DFT results

Sn$_{4}$ZnPt$_{3}$Y$_{2}$ [P$\bar{4}$m2]; DFT (r2SCAN); ω$_{p}$ 4.46 eV; Fermi-surface rms average of v$_{F}$ 6.53 ×10⁵ m/s; ρλ 17.6 ×10⁻¹⁶ Ω m²; minimum plasma frequency 3.79 eV; ω$_{p}$,max 4.75 eV; ρ × λ (best axis) 15.8 ×10⁻¹⁶ Ω m²
PuYbGe$_{2}$O$_{7}$ [C2]; r2SCAN+U; 5f orbital population per Pu atom (occupied states) 5.1; occupied Pu 5f band centre relative to E$_{F}$ -1.42 eV; 4s orbital population per Ge atom (occupied states) 0.5; occupied Ge 4s band centre relative to E$_{F}$ -9.21 eV; 4p orbital population per Ge atom (occupied states) 1.0; occupied Ge 4p band centre relative to E$_{F}$ -6.21 eV
AlAu$_{2}$Zr$_{3}$ [P4/mmm]; DFT (r2SCAN); reflectance (λ = 450 nm) 44 %; reflectance (λ = 550 nm) 55 %; reflectance (λ = 633 nm) 60 %; reflectance (λ = 650 nm) 59 %
RhNi$_{2}$Mo [Pmm2]; DFT (r2SCAN); electric field gradient V$_{zz}$ at Rh -2.41 ×10²¹ V/m²; EFG asymmetry parameter η at the Rh site 0.58
MgSrBaAsP [Cmc2$_{1}$]; r2SCAN+rVV10; Pugh ratio (K/G) 1.57; longitudinal wave velocity 4.49 km s⁻¹; v$_{t}$ 2.64 km s⁻¹; average elastic wave velocity v$_{m}$ 2.92 km s⁻¹; Debye temp. 282 K; κ$_{L}$,min 0.57 W/m-K
Ag$_{3}$MgSr$_{2}$Sb$_{4}$ [P$\bar{4}$m2]; r2SCAN+rVV10; L* value 70; a* -4; CIELAB b* (+ yellow, − blue) -3; CIELAB chroma C* 5
AlZn$_{3}$ [C2/m]; DFT (r2SCAN); Zn 3d projected DOS at the Fermi level (states/eV per Zn atom) 0.010; Al 3p projected DOS at the Fermi level (states/eV per Al atom) 0.29
Ga$_{2}$ZnIr$_{4}$Sc [P4/mmm]; DFT (r2SCAN); 4s orbital population per Ga atom (occupied states) 1.2; occupied Ga 4s band centre relative to E$_{F}$ -7.98 eV; 4p orbital population per Ga atom (occupied states) 2.4; occupied Ga 4p band centre relative to E$_{F}$ -4.50 eV
VHP$_{2}$O$_{7}$ [P2$_{1}$]; r2SCAN+U; m*$_{h}$,a 3.4 m0; hole effective mass along the b axis 6.1 m0
Pt$_{5}$Ge [C2/m]; DFT (r2SCAN); density of states at the Fermi level 0.67 per eV per atom
InV$_{3}$C [Cmcm]; DFT (r2SCAN); electric field gradient V$_{zz}$ at In 14.7 ×10²¹ V/m²; EFG asymmetry parameter η at the In site 0.27; absolute value of eQV_zz/h at the indium nucleus 274 MHz; highest pure quadrupole resonance frequency of indium 45.3 MHz; electric field gradient V$_{zz}$ at C 0.61 ×10²¹ V/m²; EFG asymmetry parameter η at the C site 0.21
CaIr12B6 [R-3m]; DFT (r2SCAN); average Bader charge of Ca 1.53 e; average Bader charge of Ir -0.23 e; average Bader charge of B 0.20 e
AlInCu$_{2}$Se$_{2}$S$_{2}$ [C2]; DFT (r2SCAN); Pugh ratio (K/G) 2.51; longitudinal wave velocity 4.83 km s⁻¹; v$_{t}$ 2.46 km s⁻¹; average elastic wave velocity v$_{m}$ 2.76 km s⁻¹; Debye temp. 296 K; κ$_{L}$,min 0.71 W/m-K
AlTa$_{4}$P [P4/mcc]; DFT (r2SCAN); electric field gradient V$_{zz}$ at Ta 10.5 ×10²¹ V/m²; EFG asymmetry parameter η at the Ta site 0.68; absolute value of eQV_zz/h at the tantalum nucleus 803 MHz; highest pure quadrupole resonance frequency of tantalum 164 MHz; electric field gradient V$_{zz}$ at Al 1.39 ×10²¹ V/m²; EFG asymmetry parameter η at the Al site 0.00
Pt$_{4}$Pd$_{5}$Mg$_{2}$ [P$\bar{1}$]; DFT (r2SCAN) (remark: metallic, and in good metals electrons carry most of the heat); Pugh ratio (K/G) 2.85; longitudinal wave velocity 4.40 km s⁻¹; v$_{t}$ 2.15 km s⁻¹; average elastic wave velocity v$_{m}$ 2.42 km s⁻¹; Debye temp. 291 K; κ$_{L}$,min 0.79 W/m-K
Ga$_{5}$CuCa [P4/mmm]; DFT (r2SCAN); 3d orbital population per Cu atom (occupied states) 9.6; occupied Cu 3d band centre relative to E$_{F}$ -4.07 eV; 4s orbital population per Ga atom (occupied states) 1.3; occupied Ga 4s band centre relative to E$_{F}$ -6.07 eV; 4p orbital population per Ga atom (occupied states) 2.1; occupied Ga 4p band centre relative to E$_{F}$ -3.47 eV
Ga$_{3}$Ca$_{2}$ [Fdd2]; DFT (r2SCAN); second-order elastic constant C$_{11}$ 86.1 GPa; second-order elastic constant C$_{12}$ 41.6 GPa; second-order elastic constant C$_{13}$ 19.8 GPa; second-order elastic constant C$_{22}$ 81.0 GPa; second-order elastic constant C$_{23}$ 31.3 GPa; second-order elastic constant C$_{33}$ 94.9 GPa
K$_{2}$S$_{2}$O$_{7}$ [C2/c]; DFT (r2SCAN); formation energy -1.81 eV atom⁻¹ [experimental value: formation enthalpy = -1986.6 kJ/mol (298 K)]
CuLi$_{3}$Te$_{2}$ [Ibam]; r2SCAN shifted to the HSE06 gap; refractive index for 589 nm light polarised parallel to the a-axis 2.79; refractive index n along [010] at λ = 589 nm 2.78; real part of the refractive index for E ∥ c at 589 nm 2.73
CuBiFr$_{2}$Cl$_{6}$ [Fm$\bar{3}$m]; r2SCAN+rVV10; theoretical electronic band gap 1.16 eV
La14ScAl [P4/mmm]; DFT (r2SCAN); electric field gradient V$_{zz}$ at Sc -0.51 ×10²¹ V/m²; EFG asymmetry parameter η at the Sc site 0.00; absolute value of eQV_zz/h at the scandium nucleus 2.69 MHz; highest pure quadrupole resonance frequency of scandium 0.577 MHz; electric field gradient V$_{zz}$ at Al -0.01 ×10²¹ V/m²
Al2Sn(BO3)2F2 [I41/amd]; DFT (r2SCAN); average electron effective mass 1.40 m0
FeAgRbCl$_{5}$ [C2/c]; r2SCAN+U+rVV10; m*$_{DOS}$ (electrons) 16 m0; conduction-band effective DOS at room temperature 1.6e+21 per cm³; energy of the next same-spin conduction band above the lowest conduction band 0.00 eV; hole effective mass m$_{h}$* 3.1 m0; hole DOS mass m$_{dh}$ 5.5 m0; N$_{v}$ at room temperature 3.2e+20 per cm³
NdBaNaSi$_{3}$O$_{9}$ [P2$_{1}$2$_{1}$2$_{1}$]; DFT (r2SCAN); absolute value of eQV_zz/h at the barium nucleus 46.4 MHz; highest pure quadrupole resonance frequency of barium 25.0 MHz
Te$_{3}$Cl$_{2}$ [P2$_{1}$/c]; DFT (r2SCAN); band gap E$_{g}$ neglecting spin-orbit coupling (r2SCAN) 1.52 eV [experimental value: band gap = 1.35 eV (single crystal, electrical conductivity vs temperature)]
hexagonal close-packed Ar; r2SCAN+rVV10; hole effective mass in the ab plane 7.0 m0; m$_{h}$* (∥ c) 6.6 m0
La$_{6}$As$_{2}$P$_{3}$S [C2/m]; r2SCAN+rVV10; occupied As 4p band centre relative to E$_{F}$ -2.13 eV; 3p orbital population per P atom (occupied states) 3.9; occupied P 3p band centre relative to E$_{F}$ -2.30 eV; 3p orbital population per S atom (occupied states) 4.6; occupied S 3p band centre relative to E$_{F}$ -4.07 eV
CdAt$_{2}$ [R$\bar{3}$m]; r2SCAN shifted to the HSE06 gap with spin–orbit coupling; refractive index for 589 nm light polarised normal to the c axis 2.91; real part of the refractive index for E ∥ c at 589 nm 2.80
Bi2MgSe4 [R-3m]; r2SCAN+rVV10; energy offset between the first and second valence bands 0.77 eV
C$_{20}$H$_{24}$Br$_{2}$N$_{8}$O$_{6}$S$_{2}$ [P$\bar{1}$]; r2SCAN+rVV10; energy offset between the first and second valence bands 0.31 eV
Al$_{2}$Ca$_{6}$Sb [Immm]; DFT (r2SCAN); reflectance dip wavelength 610 nm; reflectance at the dip 45 %
Ru$_{3}$PuB$_{2}$ [P6/mmm]; DFT (r2SCAN); density of states at the Fermi level with spin-orbit coupling 1.02 per eV per atom